First-principles data

* cubic Mg₂RhPt [Fm3̄m, No. 225]: PBEsol energy of formation -0.6 eV/atom
* rhombohedral lead uranate (PbUO₄) [R3̄m, No. 166]: r2SCAN+rVV10 (remark: without LO-TO splitting) top optical phonon 647 cm-1
* rhombohedral BeCN₂ [R3m, No. 160]: r2SCAN volume 9 Å³/atom
* AgSnTeI [P3m1]: HSE06 computed least direct gap 1.51 eV
* monoclinic CaMgTi₂O₆ [P2₁/m, No. 11]: r2SCAN density 4.03 g/cm³, energy above competing phases 59 meV/atom, cohesive energy 6.31 eV/atom
* tetragonal NaAgBr₂ [P4/mmm, No. 123]: HSE06 computed band gap 2.4 eV
* monoclinic palladium sulfite (PdSO₃) [P2₁/m, No. 11]: r2SCAN+rVV10 free path beyond which half of the heat is carried at 300 K by the Boltzmann equation in r2SCAN 19.6 nm, mean lattice thermal conductivity with one isotope of each element at 300 K by the Boltzmann equation in r2SCAN 5.61 W/(m K), share of the heat-carrying phonons' scattering that is by four-phonon collisions at 300 K by the Boltzmann equation in r2SCAN 35 %, lattice thermal conductivity in r2SCAN with dispersion forces at 300 K in the best direction 9.3 W/(m K)
* monoclinic Na₃(BF₄)F₂ [P2₁/m, No. 11]: r2SCAN+rVV10 lowest optical vibration at Γ 13 cm⁻¹, highest vibration at Γ, with the longitudinal shift 1197 cm⁻¹
* cubic CsGeCl3 [Pm-3m]: r2SCAN+rVV10 energy of formation -1.6 eV/atom
* tetragonal Cs₂(N₃)Cl [P4/mmm, No. 123], window: 50 400: r2SCAN strongest Raman line between 50 and 400 cm⁻¹ 93 cm⁻¹, scattering efficiency of the strongest Raman line between 50 and 400 cm⁻¹ 822.6 10⁻⁹ per cm and steradian, scattering efficiency of all the Raman lines between 50 and 400 cm⁻¹, longitudinal ones aside 823.1 10⁻⁹ per cm and steradian, share of the strongest Raman line between 50 and 400 cm⁻¹ in the area of all above 50 cm⁻¹, longitudinal ones aside 96 %, highest vibration at Γ, without the longitudinal shift 2146 cm⁻¹
* Cs2Au2Hg [Cm]: r2SCAN volume 40 Å³/atom
* cubic Cs₂AgRhF₆ [Fm3̄m, No. 225], element: Rh: PBEsol+U+V mean U by linear response 6.31 eV, mean V to the ligands by linear response 1.85 eV, d share of the valence-band top by PBEsol+U+V 79 %
* monoclinic Ca₂Te₃O₈ [C2/c, No. 15]: HSE06, of the electrons alone, at long wavelengths birefringence 0.208, refractive index 1.733
* rhombohedral ordered SnSb₀.₅As₀.₅ [R3̄m, No. 166]: isotropic Eliashberg theory in r2SCAN superconducting temperature by isotropic Eliashberg theory 1.6 K
* hexagonal Hf₄InC₂S [P6̄m2, No. 187]: r2SCAN net moment 0.0 μB/atom
* trigonal CdSb₂Br₂ [P3̄m1, No. 164]: r2SCAN+D4 net moment 0.0 μB/atom